Simulation summary

Task: estimate the transition-state theory on ωB97M-V//r²SCAN+rVV10 result for the reaction [C4H10O3P]* + Ru(chd)(CO)3 → [C4H10O3P]Ru(chd)(CO)2* + CO (Ru(chd)(CO)3 = tricarbonyl(1,3-cyclohexadiene)ruthenium) at a full inhibitor layer of butylphosphonic acid (bound by BuPO3H2 + OH* → PC4H10O3* + H2O; 3.4 per nm²), less one molecule per cell, on amorphous SiO₂ with 4.1 OH/nm² (cell footprint 1.45 nm², gas pressure set to 10 Pa) (remark: not checked against measurements; one patch of a glass that a learned potential made; the slab has a lower form; with estimated vibrations).
Answer: Arrhenius activation energy of desorption of the gaseous product (250 °C) 0.18 eV and log10 of the rate constant of desorption of the gaseous product in s⁻¹ (250 °C) 11.7